We ran DFT (r2SCAN) on the O vacancy (VO) in monoclinic zirconia (P2_1/c) (O sublattice position coordinated by 3 Zr atoms, mean separation 2.09 Å, total spin magnetization 0 μB (charge state +2), 1 μB (charge state +1)) (remark: the host also self-traps holes; such barriers missed their lab check, and real ones can be far lower) and found that its classical activation energy for hole capture at charge +1, from the CC diagram is 0.85 eV and its Marcus barrier for hole capture in charge state +1 is 0.79 eV.
When Sb at the Sn site of monolayer SnS in its puckered, phosphorene-type phase (free-standing) is calculated with r2SCAN+rVV10 (remark: such values missed their lab check), the E(+/−) - E_VBM is 1.27 eV, the E_CBM - E(+/−) is 0.60 eV and the (+1/-1) charge transition level relative to the vacuum level is -3.69 eV.
When one CO molecule in a-SiN:H with 20 at.% H (Si44N62H26 model) (energetically preferred site in one glass model, centered 2.26 Å from the nearest atom of the unperturbed network, closest approach C–H at 2.28 Å, guest at rest) is calculated with r2SCAN+rVV10 (remark: the glass is a bond-switching model; for the intact gas, which may also react with the glass), the maximum guest harmonic frequency in the frozen-host approximation is 2130 cm-1, the 2nd highest harmonic frequency of the guest (host atoms fixed) is 240 cm-1, the 3rd highest harmonic vibrational wavenumber of the guest in the rigid glass is 200 cm-1, the 4th largest harmonic wavenumber of the guest species with the host immobilized is 190 cm-1, the 5th largest harmonic wavenumber of the guest species with the host immobilized is 140 cm-1 and the 6th largest harmonic wavenumber of the guest species with the host immobilized is 70 cm-1.
When an O vacancy near the interface of amorphous ZrO2 on amorphous Al2O3 (5.4 Å into the amorphous ZrO2 from interface 1, total charge +1, reaction: H in the O vacancy → the vacancy + H on a nearby anion) is calculated with r2SCAN + harmonic transition-state theory (remark: one path at one site in one model; only H's modes are counted; no tunnelling; not checked against measurements), the factor by which the forward reaction is faster with hydrogen than with deuterium at 125 °C is 1.6 and the factor by which the forward reaction is faster with hydrogen than with deuterium at 400 °C is 1.5.
We ran HSE06 on r2SCAN+rVV10 geometries on magnesium-doped tetragonal Hf0.5Zr0.5O2 (space group P42/nmc) with Mg on 6.25% of its cation sites and compensating vacancies on 3.12% of its O sites (lattice-matched to the polar phase's (001) plane under 0% biaxial strain, own minimum-energy orientation, cation disorder from a single Hf15Zr15Mg2O62 SQS) (remark: not checked against measurements; the tetragonal cell is distorted, and is tetragonal only on average) and found that its theoretical band gap (counting any defect levels) is 5.78 eV.
When the elementary step Ti(NH2)Br2* → TiBr2* + NH2* on TiN(100) with mixed N/Ti termination is calculated with rev-vdW-DF2 (remark: this method missed its lab check), the activation energy from the adsorbed reactant is 1.36 eV.
We ran rev-vdW-DF2 on an ordered monolayer of the thiol C12H26S (R-SH → RS* + ½ H2, R = dodecyl) on Cu(111) (clean surface) (Γ = 4.55 molecules nm⁻², 1/cell) (remark: not checked against measurements) and found that its bare-substrate work function is 5.08 eV.
We ran DFT (r2SCAN) on an O atom (bonded to 3 Ga; 2.54 Å from the defect) at an O vacancy holding two H (charge +2; as one H on metal and a hydroxyl; the missing O was bonded to 3 Ga; nearest metals Ga at 1.8 Å, Ga at 1.9 Å, Ga at 2.2 Å, Ga at 2.8 Å and Ga at 2.9 Å) in amorphous Ga2O3 (remark: not checked against measurements; a learned potential made the glass; without the cell's charged background, about 0.2 eV higher per unit of positive charge; with the core hole its sign may differ) and found that its initial-state O 1s core-level shift (CLS) from the mean O binding energy in the defect-free film is 0.62 eV and its initial-state O 1s core-level shift (CLS) from the same atom's binding energy in the pristine structure is 0.53 eV.
We ran r2SCAN ΔSCF on r2SCAN+rVV10 geometries on a C atom (bonded to H, C and N; C-C 1.36 Å, C-N 1.38 Å) of intact adsorbed imidazole on Ru(0001), with a quarter layer of O in hcp hollows (2×2) (coverage 0.99 per nm²) (remark: its lab check passed, but had no case like this) and found that its C 1s core-electron binding energy (CEBE) from EF on a scale anchored to one measured line is 285.28 eV.
We ran ωB97X-D3(BJ) on gaseous ReO2Cl3⁻ (doublet, anion of: trichlorodioxorhenium) and found that its ∠(Cl–Re–O)_max is 120 deg and its O–Re–O interatomic angle is 121 deg.
We ran DFT (r2SCAN) on a vacancy–H defect pair (V_O–H_i) in rhombohedral perovskite lanthanum aluminate (charge +1, C2 symmetry, atom: the defect's H, with 2 Al and 2 La as neighbours) (remark: the H fills the vacancy) and found that its largest eigenvalue of the on-site force-constant matrix (all other atoms held fixed) is 4.90 eV/Å², its on-site force constant along the intermediate principal axis (all other atoms fixed) is 3.63 eV/Å², its smallest eigenvalue of the on-site force-constant matrix with all other atoms held fixed is 3.27 eV/Å² and its ΔZPE (H − D, harmonic approximation) is 55 meV.
When the reaction O-H* + SiH2Cl2 → O-SiH2Cl* + HCl (first ligand exchange) on hydroxylated wurtzite ZnO(0001) with 5.6 bridging OH/nm² (A = 1.08 nm² per surface cell) is calculated with RPBE//r2SCAN+rVV10 (remark: r2SCAN+rVV10 missed its lab check on barriers; other bonds change too; the polar slab has an unscreened field; the products lie above the transition state; the saddle covers only part of the step), the max(Ej − Ei) over all states i and later states j of the reaction path, including the desorbed state is 1.01 eV.